| formula | symmetry | functional | theoretical density [g/cc] | ΔE vs. competing phases [meV/atom] | cohesive energy [eV/atom] |
|---|---|---|---|---|---|
| NiTi2O5 (nickel titanium oxide) | Cmcm | r²SCAN | 4.34 | 34 | 6.29 |